Simulation summary

PdHf$_3$ [P6$_3$/mmc], at 5 GPa; GGA-PBE; density of states within about 0.2 eV of the Fermi level 1.053 states/eV per atom
ReSSe [P$\bar{3}$m1], -1% biaxial strain in the (0001) plane; r2SCAN+rVV10; density of states within about 0.2 eV of the Fermi level 0.616 states/eV per atom
Al$_2$RhCu [P4/mmm], at 12 GPa; GGA-PBEsol; density of states within about 0.2 eV of the Fermi level 0.268 states/eV per atom; mean Fermi velocity 7.690 10⁵ m/s
ZnCuO$_2$ [R3m]; r2SCAN meta-GGA; density of states within about 0.2 eV of the Fermi level 0.659 states/eV per atom
InAuSb2 [P-4m2]; PBEsol+D3(BJ); density of states within about 0.2 eV of the Fermi level 0.469 states/eV per atom; mean Fermi velocity 7.211 10⁵ m/s
VKTl$_2$F$_6$ [Fm$\bar{3}$m]; GGA-PBE; density of states within about 0.2 eV of the Fermi level 0.747 states/eV per atom; spin polarisation near the Fermi level 100 %; largest spin moment on one atom 2.049 μB
cubic perovskite NbSrO$_3$ [Pm$\bar{3}$m], -0.5% uniaxial strain along [110]; DFT-LDA; density of states within about 0.2 eV of the Fermi level 0.226 states/eV per atom; energy relative to the unstrained cell 0.175 meV/atom; uniaxial stress, positive in tension -0.930 GPa
auricupride (Cu$_3$Au), at 8 GPa; r2SCAN meta-GGA; density of states within about 0.2 eV of the Fermi level 0.237 states/eV per atom
PtPbCSn [P3m1]; GGA-PBE; density of states within about 0.2 eV of the Fermi level 0.458 states/eV per atom
SnTaS$_4$ [P$\bar{6}$m2]; DFT-LDA; density of states within about 0.2 eV of the Fermi level 0.473 states/eV per atom
In3Sn2 [Fmmm], +0.8% biaxial strain in the (001) plane; GGA-PBE; density of states within about 0.2 eV of the Fermi level 0.509 states/eV per atom
PbLiSc$_4$ [P$\bar{6}$m2]; GGA-PBEsol; density of states within about 0.2 eV of the Fermi level 1.547 states/eV per atom